crystal; space group; theory; remark; result; experiment
rutile NiF2; P42/mnm, No. 136; r2SCAN+DMFT at 600 K, paramagnetic; -; "maximum DMFT instantaneous local moment √⟨m_z²⟩ 1.95 μB; largest dynamically screened local magnetic moment along a single axis in the paramagnetic phase (DMFT) 1.94 μB; DMFT band gap in the paramagnetic phase 8.0 eV"; band gap 9.0 eV
ZnMnS2; P3m1, No. 156; r2SCAN+DMFT at 600 K, paramagnetic; -; "maximum DMFT instantaneous local moment √⟨m_z²⟩ 4.76 μB; largest dynamically screened local magnetic moment along a single axis in the paramagnetic phase (DMFT) 4.73 μB; DMFT band gap in the paramagnetic phase 2.75 eV"; -
FeAlO3; R-3, No. 148; PBEsol+DMFT at 600 K, paramagnetic; -; "maximum DMFT instantaneous local moment √⟨m_z²⟩ 4.76 μB; largest dynamically screened local magnetic moment along a single axis in the paramagnetic phase (DMFT) 4.73 μB; DMFT band gap in the paramagnetic phase 4.55 eV"; -
CuMnO2; C2/m, No. 12; r2SCAN+DMFT at 600 K, paramagnetic; -; "maximum DMFT instantaneous local moment √⟨m_z²⟩ 3.96 μB; largest dynamically screened local magnetic moment along a single axis in the paramagnetic phase (DMFT) 3.90 μB; DMFT band gap in the paramagnetic phase 1.62 eV"; -
BiFeO3; P4mm; PBEsol+DMFT at 600 K, paramagnetic; -; "maximum DMFT instantaneous local moment √⟨m_z²⟩ 4.70 μB; largest dynamically screened local magnetic moment along a single axis in the paramagnetic phase (DMFT) 4.67 μB; DMFT band gap in the paramagnetic phase 2.0 eV"; -
Y3NiGaS7; P63, No. 173; r2SCAN+DMFT at 600 K, paramagnetic; -; "maximum DMFT instantaneous local moment √⟨m_z²⟩ 1.81 μB; largest dynamically screened local magnetic moment along a single axis in the paramagnetic phase (DMFT) 1.72 μB; DMFT band gap in the paramagnetic phase 2.46 eV"; -
DyVO3; Pnma; PBEsol+DMFT at 600 K, paramagnetic; "4f moments left out; 4f levels left out"; "maximum DMFT instantaneous local moment √⟨m_z²⟩ 2.14 μB; largest dynamically screened local magnetic moment along a single axis in the paramagnetic phase (DMFT) 1.92 μB; DMFT band gap in the paramagnetic phase 0.99 eV"; -
paramontroseite VO2; -; r2SCAN+DMFT at 600 K, paramagnetic; -; "maximum DMFT instantaneous local moment √⟨m_z²⟩ 1.56 μB; largest dynamically screened local magnetic moment along a single axis in the paramagnetic phase (DMFT) 0.69 μB; DMFT band gap in the paramagnetic phase 0.0 eV"; VO2 (phase not stated): band gap 0.61 eV (semiconducting phase, from analysis of transport data, electrical measurements)
MgMn2SnO6; R3, No. 146; PBEsol+DMFT at 600 K, paramagnetic; -; "maximum DMFT instantaneous local moment √⟨m_z²⟩ 4.80 μB; largest dynamically screened local magnetic moment along a single axis in the paramagnetic phase (DMFT) 4.78 μB"; -
Cu5O2(AsO4)2; P-1, No. 2; PBEsol+DMFT at 600 K, paramagnetic; -; "maximum DMFT instantaneous local moment √⟨m_z²⟩ 0.95 μB; largest dynamically screened local magnetic moment along a single axis in the paramagnetic phase (DMFT) 0.89 μB"; -
La7Mo7O30; R-3; PBEsol+DMFT at 600 K, paramagnetic; -; "maximum DMFT instantaneous local moment √⟨m_z²⟩ 2.86 μB; largest dynamically screened local magnetic moment along a single axis in the paramagnetic phase (DMFT) 2.64 μB; DMFT band gap in the paramagnetic phase 1.2 eV"; -
Y2CuO4; Cmce, No. 64; PBEsol+DMFT at 600 K, paramagnetic; -; "maximum DMFT instantaneous local moment √⟨m_z²⟩ 0.92 μB; largest dynamically screened local magnetic moment along a single axis in the paramagnetic phase (DMFT) 0.79 μB"; -
Fe3B7O13I; R3c; PBEsol+DMFT at 600 K, paramagnetic; -; "maximum DMFT instantaneous local moment √⟨m_z²⟩ 3.89 μB; largest dynamically screened local magnetic moment along a single axis in the paramagnetic phase (DMFT) 3.87 μB; DMFT band gap in the paramagnetic phase 3.65 eV"; -
trirutile V2WO6; -; PBEsol+DMFT at 600 K, paramagnetic; -; "maximum DMFT instantaneous local moment √⟨m_z²⟩ 2.15 μB; largest dynamically screened local magnetic moment along a single axis in the paramagnetic phase (DMFT) 1.90 μB; DMFT band gap in the paramagnetic phase 0.7 eV"; -
SrCu3Mn4O12; Im-3, No. 204; PBEsol+DMFT at 600 K, paramagnetic; -; "maximum DMFT instantaneous local moment √⟨m_z²⟩ 3.14 μB; largest dynamically screened local magnetic moment along a single axis in the paramagnetic phase (DMFT) 2.95 μB; DMFT band gap in the paramagnetic phase 1.48 eV"; -
FeAlTiO5; Cmc21, No. 36; PBEsol+DMFT at 600 K, paramagnetic; -; "maximum DMFT instantaneous local moment √⟨m_z²⟩ 4.71 μB; largest dynamically screened local magnetic moment along a single axis in the paramagnetic phase (DMFT) 4.69 μB; DMFT band gap in the paramagnetic phase 1.89 eV"; -